Simulation summary

* fluorite CaF2, O_F defect, charge -1, Td symmetry, local vibrational mode: the only one, 3-fold degenerate: r2SCAN ω_harm 481 cm⁻¹, ω_harm (reduced displacement set for functional comparison) 483 cm⁻¹, ω_harm (¹⁶O→¹⁸O at defect O) 464 cm⁻¹